First-principles data

PBEsol+D3(BJ) gives KRbSnI6 (Pc, #7) (remark: doubtful: it includes the strain energy of another functional's geometry) an excess enthalpy over a mechanical mixture of P21/c K2SnI6 and P21/c Rb2SnI6 of 2.222 meV atom⁻¹.